Within DFT-PBEsol, the band of the bend of OH bonded to Si (mixed with the motion of the slab's own bonds; the lower in wavenumber of 2 such; one mode per cell) at the reacting site after the step O-SiMe3* + ZnEt2 → O-ZnEt* + SiMe3Et (earlier: SiMe3(NMe2) binds at O-H and loses NMe2 as HNMe2) on hydroxylated (101) face of α-cristobalite SiO2 with 4.9 OH nm⁻² present as single silanols (1.6 nm² cell) (remark: not checked against measurements; the product may have lower forms; less sure, as it couples to atoms that were held; rough, from few k-points) is found to have an infrared intensity (per cell, summed over both in-plane directions) of 88 km/mol.